Calculated properties

Task: estimate the HSE06 hybrid DFT result for a W–Si defect pair (W_Hf–Si_Hf) in monoclinic hafnium oxide (charge 0, spin 1, about C1 symmetry, nucleus: Hf with 7 O at 2.07 to 2.30 Å, 3.33 Å from the atom with the most spin) (remark: hardly checked against measurements for such a metal; the isotropic part lacks core polarization).
Answer: ¹⁷⁷Hf HFC principal value Aii (lowest in magnitude) 12.7 MHz, intermediate-magnitude principal value of the ¹⁷⁷Hf hyperfine tensor 13.2 MHz and ¹⁷⁷Hf A-tensor eigenvalue of largest magnitude 14.3 MHz